DFT results

Crystal  Symmetry  Case  Method  Remark  Largest local spin magnetic moment μ$_{spin}$ [μB]  expt.
(001)-oriented MoCr surface  Fd$\bar{3}$m, No. 227  film 12.0 angstroms in thickness  DFT-PBEsol  doubtful  2.498  -
SrRuTeO$_{6}$  P312, No. 149  -  DFT-r2SCAN  -  1.300  -
InNiO3  R3c  (11-20) surface, 7.8 Å film  PBEsol+U  -  1.240  -
AgCu4F8  C2/m  -  DFT (LDA)  -  0.533  -
KMnCl3  P4/mbm  -  BEEF-vdW  not the ground state  4.514  KMnCl3 (orthorhombic, Pnma): ordered moment 3.78 μB (for Mn, 1.4 K)
nickel monoxide  I4/mmm, No. 139  -  SCAN+rVV10  -  1.705  NiO (rock salt, Fm-3m): ordered moment 2 μB (for Ni)
Mn$_{2}$NiO$_{8}$  P$\bar{3}$, No. 147  nanosheet, 2-layer-thick film  DFT (LDA)  -  1.250  -
Hf$_{2}$Ti$_{2}$VSe$_{10}$  C2/m, No. 12  nanosheet, 2-layer-thick film  HSE06+D3(BJ)  -  1.729  -
(110)-oriented TiCoNiCu surface  P4mm, No. 99  film 4.2 angstroms in thickness  DFT (LDA)  doubtful  0.000  -
(11$\bar{2}$0)-oriented RbCrVCl$_{6}$ surface  P312, No. 149  film 12.4 angstroms in thickness  DFT-r2SCAN  -  3.168  -
(100)-oriented BaLaFeO$_{4}$ surface  I4mm, No. 107  film 5.6 angstroms in thickness  DFT-HSE06  -  4.085  -
(010)-oriented europium(II) hydride surface  Pnma, No. 62  film 7.3 angstroms in thickness  DFT-PBEsol  -  6.650  -